Computed values

| compound | case | functional | remark | result |
|---|---|---|---|---|
| reaction of NH3 with SiF3–OSiH3 (model compound for SiO2) that cleaves the Si–O linkage in aqueous solution | 3 additional explicit water molecules, 1 M etchant, associative mechanism | ωB97M-V/SMD//B3LYP-D4 | this method missed its lab check; the change with temperature is unreliable; another of the molecules may react from a side branch more easily | maximum Gibbs energy rise from the reactants or any minimum to a later transition state at 80 °C 43.5 kJ/mol; log10 of the per-bond transition state theory rate in s⁻¹ at 80 °C in 1 M etchant 6.4 |
| splitting of the Ge-Ge bond by HF under aqueous conditions in the Ge(GeH3)(OH)F-GeH3 cluster representing germanium | 3 additional explicit water molecules, 1 M etchant, associative mechanism | ωB97M-V/SMD//B3LYP-D4 | this method missed its lab check; the change with temperature is unreliable; ωB97M-V's barriers for Ge and SiGe are far above those from measured etch rates | maximum Gibbs energy rise from the reactants or any minimum to a later transition state at 80 °C 148.6 kJ/mol; log10 of the per-bond transition state theory rate in s⁻¹ at 80 °C in 1 M etchant -9.1 |
| aqueous cleavage of the Si-H bond of Si(OSiH3)(SiH3)2-H (a cluster model of silicon's native oxide) by acid hydrolysis with H3O⁺ | 3 additional explicit water molecules, 1 M etchant, direct pathway without adduct formation | ωB97M-V/SMD//B3LYP-D4 | this method missed its lab check; the change with temperature is unreliable; a structure keeps a stray imaginary mode; probably too high, as the hydronium must stay beside the bond | maximum Gibbs energy rise from the reactants or any minimum to a later transition state at 80 °C 139.6 kJ/mol; log10 of the per-bond transition state theory rate in s⁻¹ at 80 °C in 1 M etchant -7.8; maximum Gibbs energy rise from the reactants or any minimum to a later transition state at 160 °C 155.5 kJ/mol; log10 of the per-bond transition state theory rate in s⁻¹ at 160 °C in 1 M etchant -5.8 |
| H3O⁺-assisted cleavage of the Si–N bond of Si(NH2)F2-NHSiH3 (a Si3N4 model cluster) by H3PO4 in water | 3 additional explicit water molecules, 1 M preassociated etchant, associative pathway | ωB97M-V/SMD//B3LYP-D4 | this method missed its lab check; the change with temperature is unreliable; probably overstates the barrier, as another protonated group would leave first; ωB97M-V's Si-N barriers are far below those from measured etch rates | maximum Gibbs energy rise from the reactants or any minimum to a later transition state at 80 °C 53.7 kJ/mol; base-10 logarithm of the per-bond Eyring rate in s⁻¹ at 80 °C and a pre-associated etchant concentration of 1 mol L⁻¹ 4.9; maximum Gibbs energy rise from the reactants or any minimum to a later transition state at 160 °C 55.2 kJ/mol; base-10 logarithm of the per-bond Eyring rate in s⁻¹ at 160 °C and a pre-associated etchant concentration of 1 mol L⁻¹ 6.3 |
| the aqueous cleavage of the Si-N bond of Si(OSi(OH)3)(OH)2-NHSiH3 (a cluster model of nitride with silica on it) by water (helped by NH3) | 3 further explicit waters, etchant at 1 mol/L, associative path | ωB97M-V/SMD//B3LYP-D4 | this method missed its lab check; the change with temperature is unreliable; ωB97M-V's Si-N barriers are far below those from measured etch rates | maximum Gibbs energy rise from the reactants or any minimum to a later transition state at 80 °C 73.6 kJ/mol; log10 of the per-bond transition state theory rate in s⁻¹ at 80 °C in 1 M etchant 2.0 |
| oxidation of the Si-Si bond in the Si(OH)3-Si(OH)3 cluster (a model for silicon) by the HO2⁻ anion in aqueous medium | 1 M etchant, +3 explicit H2O, multi-step oxidation | ωB97M-V/SMD//B3LYP-D4 | this method missed its lab check; the change with temperature is unreliable | maximum Gibbs energy rise from the reactants or any minimum to a later transition state at 80 °C 24.7 kJ/mol; log10 of the per-bond transition state theory rate in s⁻¹ at 80 °C in 1 M etchant 9.2 |
| NH3-promoted aqueous hydrolysis of the Si-Si bond of Si(SiH3)2F-SiH3 (Si cluster model) | 3 additional explicit water molecules, 1 M etchant, associative mechanism | ωB97M-V/SMD//B3LYP-D4 | this method missed its lab check; the change with temperature is unreliable | maximum Gibbs energy rise from the reactants or any minimum to a later transition state at 80 °C 56.7 kJ/mol; log10 of the per-bond transition state theory rate in s⁻¹ at 80 °C in 1 M etchant 4.5 |
| H3PO4-promoted hydrolytic cleavage of the Si–O bond of SiF3-OSi(NH2)3 (a cluster representing silicon oxynitride) in water | 3 additional explicit water molecules, 1 M etchant, associative mechanism | ωB97M-V/SMD//B3LYP-D4 | this method missed its lab check; the change with temperature is unreliable; another of the molecules may react from a side branch more easily | free energy of activation ΔG_act (80 °C, max. rise from reactants or any prior minimum, even off-path) 42.8 kJ/mol; log10 of the per-bond transition state theory rate in s⁻¹ at 80 °C in 1 M etchant 6.5; free energy of activation ΔG_act (160 °C, max. rise from reactants or any prior minimum, even off-path) 45.4 kJ/mol; log10 of the per-bond transition state theory rate in s⁻¹ at 160 °C in 1 M etchant 7.5 |
| aqueous oxidation of the Si-Si bond of SiF-Si at a corner of a ten-atom cage cut from silicon and capped with H, as on a (111) face (a cluster model of silicon) by peracetic acid with HF | 3 more explicit waters, c(etchant) = 1 mol/L, etchant preassembled, oxidation in multiple steps | ωB97M-V/SMD//B3LYP-D4 | this method missed its lab check; the change with temperature is unreliable | maximum Gibbs energy rise from the reactants or any minimum to a later transition state at 80 °C 97.1 kJ/mol; base-10 logarithm of the per-bond Eyring rate in s⁻¹ at 80 °C and a pre-associated etchant concentration of 1 mol L⁻¹ -1.5 |
| the aqueous cleavage of the Si-N bond of SiF3-NHSiH3 (a cluster model of silicon nitride) by HF | 4 further explicit waters, etchant at 1 mol/L, associative path | ωB97M-V/SMD//B3LYP-D4 | this method missed its lab check; the change with temperature is unreliable; ωB97M-V's Si-N barriers are far below those from measured etch rates | maximum Gibbs energy rise from the reactants or any minimum to a later transition state at 80 °C 45.8 kJ/mol; log10 of the per-bond transition state theory rate in s⁻¹ at 80 °C in 1 M etchant 6.1 |
| aqueous-phase reaction of OH⁻ with SiH2(SiH3)-SiH3 (Si cluster model) that breaks the Si-Si bond | no added explicit water, 1 mol L⁻¹ etchant, associative reaction path | ωB97M-V/SMD//B3LYP-D4 | this method missed its lab check; the change with temperature is unreliable; with so few waters the barrier may be far off | maximum Gibbs energy rise from the reactants or any minimum to a later transition state at 80 °C 33.8 kJ/mol; log10 of the per-bond transition state theory rate in s⁻¹ at 80 °C in 1 M etchant 7.9 |
| aqueous-phase oxidation of the Ge-Ge bond of GeH2(OH)-GeH3 (Ge cluster model) by PAA + HF | 3 more explicit waters, c(etchant) = 1 mol/L, etchant preassembled, oxidation in multiple steps | ωB97M-V/SMD//B3LYP-D4 | this method missed its lab check; the change with temperature is unreliable; probably too high, as this functional overestimates saddles with a long O-O bond; ωB97M-V's barriers for Ge and SiGe are far above those from measured etch rates | maximum Gibbs energy rise from the reactants or any minimum to a later transition state at 80 °C 119.6 kJ/mol; base-10 logarithm of the per-bond Eyring rate in s⁻¹ at 80 °C and a pre-associated etchant concentration of 1 mol L⁻¹ -4.8 |